DFT results

a mean-field microkinetic model on rev-vdW-DF2 (worse than guessing on published processes) gives IrH(PF3)4 + NH3 + H2 thermal ALD of Ir on an Ir(111) substrate, reactants dosed in the order listed (doses: 10 Pa for 2 s then 100 Pa for 10 s then 100 Pa for 10 s, with 5 s purges) (remark: this model missed its lab check; no growth of Ir; that may be false, as this functional puts deposition too far uphill) a net growth per cycle (GPC) of Ir at 100 °C of 0.00 atoms/nm², a net growth per cycle (GPC) of Ir at 200 °C of 0.020 atoms/nm², a net growth per cycle (GPC) of Ir at 300 °C of 0.017 atoms/nm² and a net growth per cycle (GPC) of Ir at 400 °C of 0.026 atoms/nm².

a mean-field microkinetic model on rev-vdW-DF2 (worse than guessing on published processes) predicts that IrSi thermal ALD (Ir(C2H4)2Cp → Si3H8) on IrSi(011) (Si-terminated, b < a < c) (doses: 10 Pa for 2 s then 100 Pa for 10 s, with 5 s purges) (remark: this model missed its lab check; growth from the precursor alone may be false; the model has no sink for the precursor's carbon, so any that stays limits growth; no growth of IrSi, with solid SiC favoured; that may be false, as this functional puts deposition too far uphill) has a net growth per cycle (GPC) of Ir at 100 °C of 0.00 atoms/nm² and a net growth per cycle (GPC) of Si at 100 °C of 0.00 atoms/nm².